DFT (r2SCAN) gives amorphous indium gallium oxide (In:Ga = 1:5 in atomic ratio) with interstitial fluorine (net charge -1, twofold-coordinated fluoride, Ga–F = 1.83 Å, In–F = 2.15 Å) (remark: a learned potential made the glass) a highest harmonic LVM wavenumber of the defect in a rigid host of 506 1/cm and a Bader charge on that F atom of -0.77 e.
DFT (r2SCAN) gives interstitial fluorine in amorphous indium gallium zinc oxide (In:Ga:Zn = 4:1:1) (defect charge -1, F in its fluoride (−1) form, bound to In (2.15 Å, 2.16 Å) and Zn (2.48 Å)) (remark: a learned potential made the glass) a highest harmonic LVM wavenumber of the defect in a rigid host of 377 1/cm and a Bader charge on that F atom of -0.81 e.